tetragonal InW2N5 (indium tungsten nitride) [P42/mnm]; r2SCAN; calculated band gap Eg: 0.8 eV
CaTiF4 [R-3m]; r²SCAN+U; calculated band gap Eg: 2.5 eV
rhombohedral Ru6Si (ruthenium silicide) [R-3m]; r2SCAN; calculated band gap Eg: 0.0 eV
tetragonal Th5CdAs4 (thorium cadmium arsenide) [I4/m]; HSE06; calculated band gap Eg: 0.0 eV